{"formula": "TiNiSi-type MnCoGe(210) surface", "xc": "r²SCAN", "surface energy σ [J m-2]": 1.63}
{"formula": "Tb2PdAg(110) surface", "sg": "P4/mmm, No. 123", "xc": "r²SCAN", "surface energy σ [J m-2]": 1.05}
{"formula": "KCu4Sb2", "sg": "R-3m", "case": "(0001) surface", "xc": "GGA-PBEsol", "surface energy σ [J m-2]": 0.35}
{"formula": "Cu2GaTe3(051) surface", "sg": "Imm2, No. 44", "xc": "r²SCAN", "surface energy σ [J m-2]": 0.44}
{"formula": "CdInAsS(01-18) surface", "sg": "R3m, No. 160", "xc": "r2SCAN+rVV10", "surface energy σ [J m-2]": 0.63}
{"formula": "ThNbGe2", "sg": "Pnma", "case": "(012) surface", "xc": "r2SCAN+rVV10", "surface energy σ [J m-2]": 1.59}
{"formula": "TiRh4Be3(110) surface", "sg": "P4/mmm, No. 123", "xc": "r²SCAN", "surface energy σ [J m-2]": 2.61}
{"formula": "BaGeTeO6", "sg": "P312", "case": "(11-22) surface", "xc": "r2SCAN+rVV10", "surface energy σ [J m-2]": 1.03}
{"formula": "Ni2TiO4(311) surface", "sg": "Fd-3m, No. 227", "xc": "r2SCAN+U", "remark": "may be polar", "surface energy σ [J m-2]": 1.93}
{"formula": "Cu3AlSe4(112) surface", "sg": "I-42m, No. 121", "xc": "r2SCAN+rVV10", "surface energy σ [J m-2]": 0.61}
{"formula": "PrMg2Ni8Pd(10-17) surface", "sg": "R-3m, No. 166", "xc": "r²SCAN", "surface energy σ [J m-2]": 1.78}
{"formula": "Ho2Ge2O7(001) surface", "sg": "P41212, No. 92", "xc": "r²SCAN", "surface energy σ [J m-2]": 1.21}
{"formula": "Pd16S7(111) surface", "sg": "I-43m, No. 217", "xc": "r²SCAN", "surface energy σ [J m-2]": 1.07}
{"formula": "PbMg8Hg3Se12(1-14) surface", "sg": "P1, No. 1", "xc": "r²SCAN", "surface energy σ [J m-2]": 0.38}
{"formula": "CoAl4", "sg": "Imma", "case": "(011) surface, no spin", "xc": "r²SCAN", "surface energy σ [J m-2]": 1.42}
{"formula": "Li3Tm4Te8", "sg": "P-3m1", "case": "(10-12) surface", "xc": "r2SCAN+rVV10", "surface energy σ [J m-2]": 0.53}